At the r²SCAN level, rhombohedral Hf₂CSb in #166 (using the Ti₂CSb cell parameters) shows an electrical resistivity at 300 K of 23.6 μΩ·cm.